Computed values

## zircon-type HfSiO₄, V_Hf, charge -2, atom: O with 1 O at 1.49 Å, 1 Si at 1.71 Å and 1 Hf at 2.35 Å, 2.3 Å from the defect
HSE06 ΔSCF on r²SCAN geometries results
remark: such values missed their lab check
O 1s core-level binding energy shift from the defect-free crystal: 2.01 eV

## vacancy of O at the 180° domain wall on (11-20) in R3c LiNbO3, Y-wall geometry, charge state +2, defect at (0.25, 0.625, 0.875) in the paraelectric parent's rhombohedral setting, one defect per 82 Å² of wall area
r²SCAN on r²SCAN+rVV10 geometries results
remark: not checked against measurements
pristine-wall migration barrier for the same area of wall: 0.214 eV

## amorphous Si3N4 with 4.3 NH2 and 4.3 NH per nm², reaction NH2* + Si(nBu)(OH)3 → C4H11O3Si* + NH3 (Si(nBu)(OH)3 = butyltrihydroxysilane), 1.16 nm² cell, gas at 10 Pa
transition-state theory on ωB97M-V//r²SCAN+rVV10 results
remark: r2SCAN+rVV10 missed its lab check on sticking probabilities; its edge-sharing tetrahedra may be unusually reactive; one patch of a glass that a learned potential made; the slab has a lower form; with estimated vibrations
log10 of the net turnover frequency in s⁻¹ at 150 °C, neglecting competing reactions: -1.4
log10 of the net turnover frequency in s⁻¹ at 250 °C, neglecting competing reactions: -1.7
log10 of the net turnover frequency in s⁻¹ at 350 °C, neglecting competing reactions: -2.0
log10 of the net turnover frequency in s⁻¹ at 450 °C, neglecting competing reactions: -2.3

## amorphous InGaZnO4, Ga atom (neighbours O at 1.78, 1.85 and 1.87 Å; H at 1.63 Å; nearest metal Zn at 2.87 Å; 1.63 Å from the defect) at an O vacancy holding one H (charge +1; as H on metal; the missing O was bonded to 2 In, 1 Ga and 1 Zn; nearest metals Ga at 1.7 Å, In at 2.4 Å, Zn at 2.6 Å, In at 2.8 Å and Zn at 3.2 Å)
LAK ΔSCF on r²SCAN geometries results
remark: not checked against measurements; a learned potential made the glass; without the cell's charged background, about 0.2 eV higher per unit of positive charge
ΔBE(Ga 2p) relative to the Ga mean in the defect-free film: 0.15 eV

## NiAl (space group Pm3̄m, no. 221), bound P–vacancy pair, with the vacancy on the Al site,, P coordinated by 8 Ni and 6 Al, vacancy formation energy included, P referenced to P2 gas and removed Al to elemental Al
r2SCAN results
remark: not checked against measurements
heat of solution without zero-point correction: 0.22 eV
zero-point-corrected energy of solution ΔE_sol: 0.24 eV

## RhSi (space group Pnma, no. 62), Ge_Rh
PBEsol + defect scattering theory results
remark: not checked against measurements; only the initial slope, as a whole at.% may add far less; may not be converged with the cell's size
direction-averaged residual resistivity per atomic percent in the dilute limit: 184 μΩ cm per at.%

## NH₂/RuAl(110), clean surface, intact molecule, surface coverage 1.00 nm^-2
r²SCAN+rVV10 results
energy cost of deforming the surface to its adsorbed geometry: 0.30 eV
adsorbate deformation energy: 0.02 eV
adsorbate-surface interaction energy E_int at the adsorbed geometry: -3.53 eV
change in nonlocal dispersion energy on adsorption: -0.14 eV
change in zero-point energy upon adsorption: 0.20 eV
highest harmonic vibrational frequency of the adsorbate: 3521 cm^-1

## oxidative addition Pt(CH₃)₂(g) + CH₃OH(g) → PtH(CH₃O)(CH₃)₂(g)
PBE0-D3(BJ)//ωB97X-D3(BJ) results
remark: the same calculation in ωB97M-V missed its lab check on transition metals' reaction enthalpies
ΔH_rxn at 298 K: -2.2 kJ/mol

## surface reaction CO₂(a) → CO(a) + O(a) on Rh(111) at a pre-existing CO coverage of 9.9 nm⁻², lateral cell area: 1.01 nm²
RPBE//rev-vdW-DF2 results
remark: not checked against measurements
reaction energy with each species adsorbed separately: 0.86 eV

## gas-phase dissociative electron attachment e⁻ + Zr(MeCp)2 → Zr(MeCp)⁻ + MeCp
ωB97M-V//ωB97X-D3(BJ) results
remark: not checked against measurements; spin-contaminated
reaction threshold energy from thermochemistry at 0 K: 4.23 eV

## the gas-phase dissociative electron attachment e⁻ + SnMe3(CH2Ph) → SnMe3⁻ + CH2Ph
B2GP-PLYP-D3(BJ)//ωB97X-D3(BJ) results
remark: not checked against measurements; spin-contaminated
reaction threshold energy from thermochemistry at 0 K: 1.13 eV

## Ge (space group P6₃/mmc, no. 194), substitutional P on the Ge site at the I3 (T2) (0001) stacking fault, q = +1, with respect to the same defect in the bulk
r²SCAN (VASP) results
remark: not checked against measurements
E_site at d = 1.2 Å from the fault center (hexagonal layer): 0.004 eV
segregation energy in a cubic-stacked layer 2.1 Å from the fault centre: 0.003 eV
segregation energy in a cubic-stacked layer 4.5 Å from the fault centre: 0.003 eV
E_site at d = 5.3 Å from the fault center (hexagonal layer): 0.010 eV
E_site at d = 11.1 Å from the fault center (hexagonal layer): 0.001 eV

## O3 adsorbed on Si0.5Ge0.5(100), with OH on each dimer's Si and H on its Ge, on alternate sides of the row, coverage 0.82 per nm², intact
r²SCAN+rVV10 results
remark: not checked against measurements; the gap nearly closes, so it's sensitive to the cell and method; one random arrangement of the alloy; at best metastable, as a reacted form is lower in r2SCAN+rVV10; a bond of the surface opens
adsorption energy E_ads (negative = exothermic): -1.19 eV

## amorphous SiO₂ surface at a coverage of 4.1 OH per nm², C atom (in C4H12N2Zr; bonded to 3 H and N; one of 4 alike) of the adsorbed product of the step O-H* + O-Zr(NMe2)3* → (O)2Zr(NMe2)2* + HNMe2 (earlier: Zr(NMe2)4 binds at O-H and loses NMe2 as HNMe2), θ = 0.69 nm⁻²
HSE06 ΔSCF on r²SCAN+rVV10 geometries results
remark: its lab check passed, but had no case like this; one small patch, and a learned potential made the glass; the surface is metastable, as it has a lower form; the product may have lower forms
C 1s core ionization energy (relative to the vacuum level of the surface with no adsorbate, calibrated using one experimental peak): 291.19 eV

## RhAl (space group Pm3̄m, no. 221), suspended 1.52 nm diameter [110]-oriented nanowire, 58 atoms/cell, cell formula Al₂₉Rh₂₉, 300 K, I ∥ wire axis
RPBE on rescaled r²SCAN geometries results
remark: not checked against measurements; its moments gain little, and may vanish with more k-points; the k-mesh may miscount a channel
ballistic conductance G_b: 7.72 G₀
ballistic conductance normalised to cross-sectional area: 0.320 ×10¹⁵ S/m²
conductance per unit cross section relative to bulk in the ballistic limit: 0.763
ratio of electrical conductivity to that of the bulk for a common constant relaxation time: 0.397
relative contribution of the majority spin channel to the total ballistic conductance: 52 %

## tetragonal (P42/nmc) phase of Hf₀.₅Zr₀.₅O₂ doped with Be on 9.38% of cation sites, with 4.69% of the O sites vacant for charge compensation, 0 GPa, Zr₁₅Hf₁₄Be₃O₆₁ quasirandom supercell, single configuration
HSE06 on r²SCAN+rVV10 geometries results
remark: not checked against measurements
calculated VBM–CBM gap (counting any defect levels): 5.4 eV

## a-In–Ga–Zn–O with cation ratio In:Ga:Zn = 1:1:4, In atom (bonded to 6 O; 3.59 Å from the defect) at an O vacancy holding one H (charge -1; as H on metal; the missing O was bonded to 1 Ga and 2 Zn; nearest metals Zn at 1.6 Å, Zn at 1.7 Å, Zn at 2.1 Å, Zn at 2.2 Å and Zn at 3.3 Å)
r2SCAN results
remark: not checked against measurements; a learned potential made the glass; it may ionize in a larger cell; metals trap two of the electrons, and in HSE06 such forms are almost never as stable as charge +1; includes a lasting rearrangement of the glass; without the cell's charged background, about 0.2 eV higher per unit of positive charge; with the core hole its sign may differ
In 1s XPS binding energy shift (initial-state approximation) referenced to the mean of all In sites in the defect-free film: -0.51 eV
In 1s binding energy shift without final-state effects, relative to the same atom in the absence of the defect: 0.08 eV

## bare W(110), HfI4 adsorbed on a full inhibitor layer of bis(dimethylamino)dimethylsilane (bound by SiMe2(NMe2)2 → SiC4H12N* + C2H6N*; 1.3 per nm²), 1.48 nm² cell
r²SCAN+rVV10 results
remark: it binds more strongly between the inhibitors
closest I···H contact, I of the molecule to H of an inhibitor: 3.10 angstrom
Hf height of the precursor above the pristine layer's top heavy atom: 3.2 angstrom
Bader net charge of the adsorbate: -0.07 e

## disordered RuO₂ on Ru(0001) with an OH density of 3.8 nm⁻² (ruthenium native-oxide model), HfCl4 adsorbed on a full inhibitor layer of aniline (bound by aniline + OH* → C6H6N* + H2O; 3.8 per nm²), less one molecule per cell,, surface cell area 1.57 nm², p = 10 Pa
transition-state theory on rev-vdW-DF2//r²SCAN+rVV10 results
remark: not checked against measurements; its electronic state is in doubt; one patch of a glass that a learned potential made; with estimated vibrations
log10 θ_mol,eq (fractional, non-reactive) at 250 °C: -4.0

## AlMeCl2 adsorbed on fluorinated monoclinic HfO2(-111), with 18.3 F per nm², intact molecule, surface coverage 0.76 nm^-2
RPBE-D3//r²SCAN+rVV10 results
remark: not checked against measurements; counts from the monomer, though the vapour can be largely dimers; the surface is metastable, as it has a lower form; a bond of the surface opens
adsorption energy E_ads (negative = exothermic): -1.23 eV

## bare TiSi₂ (C54) (001), reaction Hf(NMe2)4 → C8H23HfN4* + H* (by C-H scission; Hf(NMe2)4 = tetrakis(dimethylamido)hafnium) at a full inhibitor layer of butanethiol (bound by BuSH → C4H9S* + H*; 5.1 per nm²), less one molecule per cell,, slab cell with a surface area of 1.57 nm²
optB88-vdW//r²SCAN+rVV10 results
remark: not checked against measurements; an unconfirmed saddle; the slab has a lower form
transition-state energy relative to the separated reactants: 1.20 eV
activation barrier from the adsorbed state: 2.11 eV
inhibitor-induced shift in transition-state energy (inhibited minus uninhibited surface, each at its best site): 3.50 eV

## single Ir atom on suspended single-layer 1H-MoSe₂ with one V_Se in the top face
RPBE on r²SCAN+rVV10 geometries results
remark: not checked against measurements; from below, a trap on the path costs more to leave
ΔE‡ for downward passage through the sheet, relative to the landing site on the upper face: 2.99 eV
activation energy for passing through the sheet from below, starting from the landing site: 0.58 eV

## rutile SnO2 (space group P42/mnm), K on Sn's site
HSE06 results
remark: the host's gap may be too narrow
E(+1/0) - E_VBM: 0.60 eV
E_CBM - E(+1/0): 2.26 eV
E(0/-1) - E_VBM: 1.19 eV
E_CBM - E(0/-1): 1.67 eV
E(-1/-2) - E_VBM: 1.47 eV
E_CBM - E(-1/-2): 1.39 eV

## GeAsSe (space group Pnna, no. 52), Siᵢ
G0W0@r²SCAN + r²SCAN+rVV10 relaxation energies results
remark: a lower state may be missing; the guest may have taken a host atom's site; not converged with the cell's size; not checked against measurements
E(+1/0) - E_VBM: 1.08 eV

## N-bound H⁺ at the 180° (213̄0) DW in wz-AlN, IDB*-type boundary kinked every 2½ cells, advancing by displacement of its kinks, defect in the +1 charge state, 82 Å² of wall per defect
PBEsol on r²SCAN+rVV10 geometries results
remark: not checked against measurements; the defect partly reverses its neighbours; uncorrected for its images' field, which can attract the wall
energy barrier for the domain wall to step through the defect in the easier direction: 0.741 eV
energy barrier for the domain wall to step through the defect in the harder direction: 0.746 eV
maximum cumulative energy rise as the domain wall passes the defect, easier direction: 1.511 eV
overall energy barrier for the domain wall to pass the defect, harder direction: 1.600 eV

## TiN (space group Fm-3m), Ru migration by the vacancy mechanism, on Ti's site, paired with a vacancy of Ti, rich limits set by the pure elements or spontaneous vacancies, ignoring other compounds
PBEsol on r²SCAN geometries results
remark: the same calculation in r2SCAN missed its lab check; diffusion in real samples may be far faster
activation energy of diffusion with equilibrium vacancies, Ti-rich: 5.96 eV
activation energy of diffusion with equilibrium vacancies, N-rich: 3.42 eV

## aqueous conversion of [NbO(C4H4O6)(OH)2]⁻ (distorted octahedral, singlet, ligand bound by 1 alcohol OH and 2 carboxyl O, protonated at alcohol O and coordinated alcohol O) to [NbO(C4H4O6)(OH)2]⁻ (octahedral, singlet, ligand bound by 1 alcohol O and 2 carboxyl O, protonated at alcohol O and carboxyl O), ligand, in any protonation state: L-tartrate
PBE0-D3(BJ)/SMD//B3LYP-D4 with no outer waters results
remark: not checked against measurements
standard ΔG at 25 °C: -2.3 kJ/mol

## Mo₃Al (210) surface (space group Pm3̄n, no. 223), outer planes as cut: Mo/AlMo4/Mo/Al at depths of 0.0/0.6/1.1/1.7 Å
optB88-vdW//rev-vdW-DF2 results
remark: not checked against measurements
work function φ: 4.6 eV

## wurtzite GaN with Mg on 16.7% of the cation sites and Si on 16.7% of the cation sites, (0001) film at +2% biaxial strain, one quasi-random Ga32Mg8Si8N48 cell
r²SCAN+rVV10 results
mean basal-plane Born effective charge of N (⊥ c): -2.62 e
mean Born effective charge of nitrogen parallel to the c axis: -2.72 e

## NiSi (space group Pnma, no. 62), structure type: MnP, cell edges: b < a < c, loading: [001] compression, stress state: uniaxial
r2SCAN results
ρv² of the softest acoustic phonon as q → 0 (compressive strain ε = 8%): 4.4 GPa

## indium-doped HfO₂ in the polar Pca2_1 phase, In on 6.25% of cation sites with compensating V_O on 1.56% of O sites, film orientation (111), biaxial strain -2%, alloy model: one Hf₃₀In₂O₆₃ SQS, domain state: single, tensor axes: 1 = long axis, 3 = P direction from the fluorite reference
r²SCAN+rVV10 results
remark: not checked against measurements
effective thin-film piezoelectric coefficient d33,f (substrate-clamped, along the surface normal): -2.59 pm/V

## loss of Br⁻ from CClBrI on gas-phase electron attachment to leave neutral CClI
ωB97M-V//ωB97X-D3(BJ) results
remark: not checked against measurements
reaction threshold energy from thermochemistry at 0 K: -0.93 eV